We ran RPBE on a Mn monomer on Ni(111) (remark: the same calculation in r2SCAN+rVV10 missed its lab check on barriers) and found that its ΔE_hop, easy direction is 0.059 eV.
When a C monomer on Pd(111) is calculated with RPBE (remark: the same calculation in r2SCAN+rVV10 missed its lab check on barriers; the program warned about an electronic state; the slab's magnetism may be an artefact), the ΔE_hop, easy direction is 0.601 eV.
When a single Ru adatom on one layer of pseudomorphic Ag on Mo(110) is calculated with r2SCAN+rVV10 (remark: not checked against measurements; the clean slab's structure differs between functionals; the added element's arrangement is assumed), the ΔE_hop, easy direction is 0.296 eV and the exchange-mechanism migration barrier of the adatom at the surface is 0.846 eV.
We ran RPBE on a single Ru adatom on the Cu(111) surface whose outermost layer is one-quarter Au (remark: not checked against measurements; the added element's arrangement is assumed) and found that its ΔE_hop, easy direction is 0.324 eV.